## alpha-quartz O₂Si, Hᵢ-C_O complex, in the q = +1 charge state
r²SCAN results
remark: such values missed their lab check
initial-state O 1s core-level shift (CLS, binding-energy scale) from pristine bulk for one atom in the shell 3.0 Å from the defect center, higher in value of the shell's 2 site classes: 1.46 eV
O 1s EB(defective) − EB(pristine) in the initial-state picture for an atom 3.2 Å from the defect centre: 1.26 eV
O 1s EB(defective) − EB(pristine) in the initial-state picture for an atom 3.3 Å from the defect centre: 1.13 eV